At the DFT-r2SCAN level, cubic MoPt$_{12}$ (Im$\bar{3}$) shows a ΔE$_f$ of -0.1 eV atom⁻¹.
According to DFT-PBEsol, orthorhombic Zr$_3$Ga$_5$ (Pmmm) has a ΔE$_f$ of -0.6 eV atom⁻¹.
At the DFT-PBEsol level, monoclinic ZrSi$_4$C$_4$Sn (Cm) shows a ΔE$_f$ of 0.1 eV atom⁻¹.
At the DFT-r2SCAN level, Ru2Co2Ag (I4mm) (remark: doubtful) shows a ΔE$_f$ of 0.4 eV atom⁻¹.
According to SevenNet-l3i5 (machine-learned potential), Co2RuNi2Al5 (P4mm) has a ΔE$_f$ of -0.7 eV atom⁻¹.
At the rev-vdW-DF2 level, trigonal HfMo$_3$Se$_2$Te$_6$ (P3m1) shows a ΔE$_f$ of -0.4 eV atom⁻¹.
At the r2SCAN+D3(BJ)-ATM level, orthorhombic C$_2$H$_6$IN (Pbca) shows a ΔE$_f$ of -0.1 eV atom⁻¹.
According to BLYP, monoclinic Na$_2$LaYSe$_4$ (P2/m) (remark: doubtful: it includes the strain energy of another functional's geometry) has a ΔE$_f$ of -1.9 eV atom⁻¹.